Compound; Symmetry; Case; Method; Result
Sr2Sb2O7; Imma; -1.6% biaxial strain in the (001) plane; PBEsol; static relative permittivity 15.0
Hf5Pd; P4/mmm; -; PBEsol; average volume per atom 20.2 A^3/atom